Computed values

At the r²SCAN level, Sc3TaN4 (space group Cmmm, orthorhombic) shows a G of 188 GPa, a tensile modulus of 450 GPa, a Poisson ratio of 0.20, a D_calc of 7.01 g/cm3, a bulk modulus of 248 GPa and an AU of 0.02. At the r²SCAN level, BaTa2F12 (space group P1, triclinic) shows a G of 7.8 GPa, a tensile modulus of 20.6 GPa, a Poisson ratio of 0.32, a D_calc of 4.86 g/cm3, a bulk modulus of 17.4 GPa and an AU of 2.3. According to r²SCAN, NiAs-type VP has a G of 111 GPa, a tensile modulus of 255 GPa, a Poisson ratio of 0.15, a D_calc of 4.86 g/cm3, a bulk modulus of 114 GPa and an AU of 1.2. When VP (P63/mmc) is measured, the density is 5 g/cm³ (X-ray). At the r²SCAN level, ScMgRhPt (space group F-43m, cubic) shows a G of 31.9 GPa, a tensile modulus of 89.0 GPa, a Poisson ratio of 0.40, a D_calc of 9.53 g/cm3, a bulk modulus of 143 GPa and an AU of 7.9. At the r2SCAN+rVV10 level, Ac2SiCl2 (space group P-3m1) shows a G of 26.0 GPa, a tensile modulus of 66.6 GPa, a Poisson ratio of 0.28, a D_calc of 5.86 g/cm3, a bulk modulus of 50.0 GPa and an AU of 0.64. According to r²SCAN, La5Sn2Ge (space group Pbam, orthorhombic) has a G of 24.6 GPa, a tensile modulus of 63.1 GPa, a Poisson ratio of 0.28, a D_calc of 6.22 g/cm3, a bulk modulus of 47.8 GPa and an AU of 0.59. At the r²SCAN level, Sr8Mg2Ga (space group C2/m, monoclinic) shows a G of 8.9 GPa, a tensile modulus of 22.5 GPa, a Poisson ratio of 0.27, a D_calc of 2.83 g/cm3, a bulk modulus of 16.1 GPa and an AU of 0.84. At the r2SCAN+rVV10 level, Ba2Y3S6 (space group C2/m, monoclinic) shows a G of 34.1 GPa, a tensile modulus of 85.4 GPa, a Poisson ratio of 0.25, a D_calc of 4.04 g/cm3, a bulk modulus of 57.9 GPa and an AU of 0.81. According to r²SCAN, CuSc2Se4 (space group Fd-3m, cubic) has a G of 22.6 GPa, a tensile modulus of 61.2 GPa, a Poisson ratio of 0.35, a D_calc of 4.84 g/cm3, a bulk modulus of 68.7 GPa and an AU of 0.14. According to r²SCAN, Y5NbN6 (space group C2/m) has a G of 140 GPa, a tensile modulus of 337 GPa, a Poisson ratio of 0.21, a D_calc of 6.28 g/cm3, a bulk modulus of 190 GPa and an AU of 0.01. According to r²SCAN, YSc5Al3 (space group P6_3/mcm, hexagonal) has a G of 49.3 GPa, a tensile modulus of 119 GPa, a Poisson ratio of 0.21, a D_calc of 3.28 g/cm3, a bulk modulus of 68.4 GPa and an AU of 0.09. According to r²SCAN, GdRh5 (space group P6/mmm, hexagonal) has a G of 81.5 GPa, a tensile modulus of 215 GPa, a Poisson ratio of 0.32, a D_calc of 11.1 g/cm3, a bulk modulus of 195 GPa and an AU of 0.17.